First-principles data

transition-state theory on rev-vdW-DF2//r2SCAN+rVV10 (no better than guessing on published processes) run on clean (0001) surface of cobalt in comparison with amorphous SiO2 bearing 4.1 OH per square nanometer, initial uptake of HfCl4 after the inhibitor aniline (100 Pa; a full layer wherever it stays), precursor partial pressure 10 Pa (remark: this method missed its lab check on sticking probabilities; first steps on ideal surfaces, not a film's selectivity; one patch of a glass that a learned potential made; the slab has a lower form; this approach missed its lab check on selectivity; uptake on Co(0001) may be too high) finished: log10 of the uptake rate on Co(0001) over that on SiO2 (150 °C) = 0.1, log10 of the uptake rate on Co(0001) over that on SiO2 (250 °C) = 0.0, log10 of the uptake rate on Co(0001) over that on SiO2 (350 °C) = 0.1